First-principles data

β-UNiO4
functional: TASK
maximum local spin moment: 1.650 μB

CoCuO3 (11-20) surface in R-3, #148, 4.8 Å thin film
functional: HISS
maximum local spin moment: 1.890 μB

TbAgTe2 in P-421m
functional: SCAN+rVV10
remark: not the ground state
maximum local spin moment: 5.830 μB

Rb2CuF5 in P4/mmm, #123
functional: r2SCAN
maximum local spin moment: 1.156 μB